First-principles data

[HSEsol] digallium trisulfide (R-3c), using the In2S3 cell parameters: calculated energy gap = 0.00 eV; vs measured: unstrained Ga2S3 (Cc): band gap = 3.2 eV
[PBEsol] AlGa5N6 (P3m1), +1% uniaxial strain parallel to [11-20]: calculated energy gap = 2.08 eV
[HSE06] cubic lead(II) titanate, relaxed from Pm-3m: calculated energy gap = 2.65 eV
[HSE06@PBE] GeRu4Si3 (R3), -2.4% uniaxial strain parallel to [0001] (remark: doubtful: the step to a band edge, which was taken from another method's bands, may not hold here): calculated energy gap = 0.28 eV